DFT results

We ran r²SCAN on Ti42ON28 [R-3] (spin polarization neglected) and found that its density is 5.15 g/cm³, its cohesive energy is 6.36 eV/atom and its states at Fermi level is 0.312 per eV per atom. When a (114)-oriented TiCu2P surface [I41/amd] is calculated with r²SCAN, the surface energy is 1.4 J/m². We ran r²SCAN on Ni2TiSn [Fm-3m] and found that its bulk modulus is 173 GPa. When LiNiFeO4 [C2/c] is calculated with r2SCAN+U, the largest atomic moment is 3.25 μB, the magnetisation is 0.00 T and the lead of parallel spins over the best other order is -56 meV per magnetic atom. When Ba2MgTi3O9 [P4/mmm] is calculated with r2SCAN+rVV10, the electrons' distance to the next band at their edge is 0.05 eV, the holes' least distance to the next band, among the states near their edge is 0.00 eV, the hole mass in the lightest direction is 2.11 mₑ, the hole mass in the heaviest direction is 2.39 mₑ, the distance from the holes' edge to the other spin's is 0.00 eV and the holes' distance to the next band at their edge is 0.11 eV. We ran RPBE on a (01-15)-oriented ScTi2N2 surface [R-3m] (remark: on (01−15), with the saddle 1.73 eV below the gas) and found that its barrier to splitting gaseous N2 in RPBE is 0.00 eV. When Ni14Pd2Si16C [P1] (spin polarization neglected) is calculated with r²SCAN, the calculated band gap is 0.0 eV. We ran r²SCAN on Cr3MnAl2 [P4mm] and found that its elongation of the equilibrium shape is 1.02, its flatness of the equilibrium shape is 1, its share of the equilibrium shape on its main form of face is 37 %, its mean surface energy of the equilibrium shape is 1.82 J/m², its formation energy of a 5 nm particle is 0.052 eV per atom and its sphericity of the equilibrium shape is 0.93. When the (010) surface of Sc5GeS5 [C2/m] is calculated with RPBE, the adsorption energy of O by RPBE is -0.27 eV, the adsorption energy of CO by RPBE is -0.45 eV and the adsorption energy of O less that of CO by RPBE is 0.18 eV. When SnSi29N40 [Pm] is calculated with HSE, the calculated band gap with spin-orbit coupling is 5.42 eV. We ran r²SCAN on Fe3Pt7 [C2/m] and found that its mean energy of a set of vacancies is 1.11 eV. We ran GGA-PBEsol on V2InN [P63/mmc] and found that its net magnetic moment is 0.0 μB per atom. When BiSbTe3 [R3m] is calculated with vdW-DF-cx, the net magnetic moment is 0.0 μB per atom. We ran HSE on Sr5Ge2N6 [C2/c] and found that its calculated band gap is 2.5 eV. When 1T-TaSe2 is calculated with r2SCAN+D4, the barrier to sliding is 1.82 meV/Å² and the barrier to sliding, at the harder gap if there are two is 1.82 meV/Å². We ran r2SCAN+rVV10 on the (013) surface of Sr2P2O7 [Pnma] and found that its surface energy is 0.9 J/m². When FeCoGe4 [P4/nmm] is calculated with r²SCAN, the formation energy is 0.3 eV per atom. We ran r2SCAN+rVV10 on 1T-TiSe2 [P-3m1] and found that its formation energy is -1.3 eV per atom. When Li3V5O8 [R-3m] is calculated with HSE, the calculated band gap is 0.5 eV. We ran r²SCAN on Ca4ZnO5 [C2/m] and found that its density is 3.94 g/cm³, its energy above competing phases is 62 meV/atom and its cohesive energy is 5.23 eV/atom. We ran r2SCAN+rVV10 on La6GaSi2 [P-62m] and found that its shear modulus is 23 GPa and its Young's modulus is 59 GPa. When delafossite CuGaO2 [R-3m] is calculated with r2SCAN+rVV10, the density is 6.36 g/cm³, the energy above competing phases is -10 meV/atom and the cohesive energy is 4.77 eV/atom. In the lab, it shows a density of 6.034 g/cm³ (X-ray). When Cr2Rh3 [I4/mmm] is calculated with r2SCAN+rVV10, the volume is 13 Å³ per atom. We ran HSE on cubic ScN and found that its calculated least direct gap is 2.00 eV. In the lab, it shows a smallest direct gap of 2.1 eV (rock-salt). We ran r2SCAN+rVV10 on Hf2GaSbP2 [P-4m2] and found that its volume is 19 Å³ per atom. We ran r²SCAN on Y6C2N [C2/m] and found that its calculated band gap is 0.0 eV. We ran r²SCAN on NdMn4Si2 [P42/mnm] (remark: 4f moments left out) and found that its largest atomic moment is 3.59 μB, its magnetisation is 0.00 T, its size of the spin polarisation at Fermi level is 0.00 % and its lead of parallel spins over the best other order is -209 meV per magnetic atom. We ran r²SCAN on Ca2ScSbO6 [P21/c] and found that its net magnetic moment is 0.0 μB per atom. We ran r²SCAN on CaIr2GaSi [P4/nmm] and found that its formation energy is -0.9 eV per atom. When Mg4O(AsO4)2 [P21/c] is calculated with DD-r2SCANH with spin-orbit coupling, the calculated band gap is 7.4 eV. We ran HSE on Al3GeCN3 [Pm] and found that its formation energy is -0.9 eV per atom. We ran r²SCAN on a (101)-oriented Ag16Ta15TcO48 surface [P1] (remark: may be polar) and found that its surface energy is 1.3 J/m².